First-principles data

Si4O5N2 in non-crystalline form, reaction Si-O + H2 → Si-H + H-O of one molecule with one Si-O bond, at one 1.69 Å bond picked for a low transition state, with the attacked Si bonded to 3 N and 1 O, and the leaving O to 2 Si at an angle of 94° to the bond, at the transition state; r²SCAN+rVV10 (remark: a learned potential made the glass; other bonds change too); imaginary vibrational frequency with the remaining glass atoms frozen: 706 cm-1; r(Si_attacked–O_leaving): 2.08 angstrom; Si···H separation of the attacked centre and the guest molecule's attacking atom: 1.67 angstrom; distance d(H–H) between the molecule's attacking atom and the atom being transferred: 0.88 angstrom; O···H distance (leaving atom to transferred atom): 1.43 angstrom
fluorinated wurtzite ZnO(10-10) slab, 11.9 F per nm², F atom (bonded to 3 Zn of the surface) of reacted F2 (split into 2 × F (on Zn)), coverage 0.75 per nm²; r²SCAN+rVV10 (remark: the surface is metastable, as it has a lower form; other products may be lower); shortest adsorbate–surface F–Zn distance: 2.00 angstrom; max. F-Zn bond length (adsorbate-substrate): 2.04 angstrom; height above the topmost non-hydrogen atom of the adsorbate-free surface: -1.5 angstrom